DFT results

| crystal | space group | method | result |
|---|---|---|---|
| BaZn2In2 | P4/nmm | r2SCAN meta-GGA | interband ε2 (0.5 eV) 32; interband ε2 (0.75 eV) 23; interband ε2 (1 eV) 21; interband ε2 (1.25 eV) 22; interband ε2 (1.5 eV) 20; interband ε2 (2 eV) 17 |
| Ba2Pd4Al3 | Cmce | r2SCAN meta-GGA | mean Bader charge (Ba) 1.15 e; mean Bader charge (Pd) -1.45 e; mean Bader charge (Al) 1.16 e |
| I-gold(I) bromide | - | r²SCAN shifted to the HSE06 gap+SOC | calculated onset above band gap 0.09 eV; onset of direct absorption at 10 per μm 3.31 eV; direct absorption at 589 nm 0.00 per μm; efficiency of an ideal solar cell 0.5 μm thick by direct absorption 17.1 % |
| Ag$_2$S$_2$Se$_2$SiSr | C2 | r2SCAN meta-GGA | nearest neighbours (Si–S) 2.13 Å; nearest neighbours (Si–Se) 2.28 Å; nearest neighbours (Ag–S) 2.50 Å; nearest neighbours (Sr–Se) 3.21 Å |
| CsFe2S3 | Cmcm | r²SCAN+rVV10 | mean Bader basin volume (Cs) 35.9 Å³; mean Bader basin volume (Fe) 11.6 Å³; mean Bader basin volume (S) 29.9 Å³ |
| NbRh$_2$Ti | P4/mmm | r2SCAN meta-GGA | colour CIELAB (L*) 80; colour CIELAB (a*) 2; colour CIELAB (b*) 4; colour CIELAB (C*) 5 |
| La2GeAt2 | R-3m | r²SCAN+rVV10 | nearest neighbours (La–Ge) 3.08 Å; nearest neighbours (La–At) 3.39 Å |
| NaYNiWO6 | P21 | r²SCAN+U | mean spins with what they induce (Ni) 2 μB |
| Fe3Co4Pt | P4/mmm | r2SCAN meta-GGA | resistivity times mean free path along worst axis 11.3 ×10⁻¹⁶ Ω m²; spin polarisation of current 71 % |
| CsKMnBr4 | P21/m | r²SCAN+U+rVV10 | distance to the next valence band of its spin 0.22 eV |
| BiCaF$_6$ | R$\bar{3}$ | r2SCAN meta-GGA | bulk modulus 7 GPa |
| Rh6B2P | C2/m | r2SCAN meta-GGA | nearest neighbours (Rh–B) 2.09 Å; nearest neighbours (Rh–P) 2.26 Å |